Calculated properties

Within DFT-PBE, HfTiSiGe [Pmmm, orthorhombic] is found to have a ΔE_f of -0.46 eV/atom.
MoSnS4 [P-6m2, hexagonal] was studied in revTPSS (remark: doubtful: it includes the strain energy of another functional's geometry), where its ΔE_f equals -0.42 eV/atom.
Within rev-vdW-DF2, Ga2PI [R3m] is found to have a ΔE_f of -0.24 eV/atom.
MgAl2ZrO6 [P4/mmm] was studied in DFT-PBEsol, where its ΔE_f equals -2.75 eV/atom.
Within DFT-r2SCAN, Pt4SiGe3 [I4mm] (remark: doubtful: it includes the strain energy of another functional's geometry) is found to have a ΔE_f of -0.43 eV/atom.
CdMgGe2O4 [P4mm, tetragonal] was studied in DFT (LDA) (remark: doubtful: it includes the strain energy of another functional's geometry), where its ΔE_f equals -1.38 eV/atom.
SnReS2Se2 [P3m1, trigonal] was studied in rev-vdW-DF2, where its ΔE_f equals -0.14 eV/atom.
Within PET-MAD-S 1.6 (machine-learned potential), GaSc2N3 [I4/mmm, tetragonal] is found to have a ΔE_f of -1.51 eV/atom.
W2STe3 [P-3m1] was studied in DFT-PBEsol (remark: doubtful: it includes the strain energy of another functional's geometry), where its ΔE_f equals -0.24 eV/atom.
Mn2Rh3NaO8 [R3m, rhombohedral] was studied in PBE+U, where its ΔE_f equals -1.56 eV/atom.
ScIn3O6 [R3] was studied in LAK (remark: doubtful: it includes the strain energy of another functional's geometry), where its ΔE_f equals -2.44 eV/atom.
Within DFT-PBEsol, Al3In2Sb2As3 [R3m, rhombohedral] is found to have a ΔE_f of -0.20 eV/atom.